Calculated properties

r2SCAN+rVV10 predicts that MgO4Sn2Zn (Imm2) (P = 3 GPa) (remark: doubtful) has a mh* (harmonic average over directions) of 0.332 m0.

r2SCAN+rVV10 gives GePbSe3 (P3m1) ((0001) biaxial strain, ε = -3%) (remark: doubtful: it relaxed to a cell whose proportions differ from the given one's by over 8%) an electronic density of states near the Fermi level (within about 0.2 eV) of 0.274 states/eV per atom, a strain energy per atom of 11.60 meV per atom and an average in-plane stress (tensile positive) of -2.507 GPa.

DFT (PBEsol) predicts that Ge2HfTa (P4/mmm) (remark: without LO-TO splitting) has a highest-frequency Γ mode without LO–TO splitting of 261 cm^-1.

HSE06@PBE predicts that AlGaO6Rb6 (Cm) ((001) biaxial strain, ε = -3.6%) has a theoretical minimum direct band gap of 4.136 eV.

DFT (PBEsol) gives Bi4BrNO4 (C2/m) a mh* (harmonic average over directions) of 0.980 m0.

GW (G₀W₀@PBEsol) gives O8Ti3Zr (P-4m2) (ε_biax = -3.6% in the (110) plane, all other strains zero) a theoretical minimum direct band gap of 3.963 eV.

MACE-MPA-0 (machine-learned potential) gives CoPd (R-3m) a formation energy of 0.10 eV/atom.

DFT (PBEsol) predicts that Ga3In3N4Sb2 (Cm) ((100) biaxial strain, ε = -3%) has an average in-plane stress (tensile positive) of -4.662 GPa.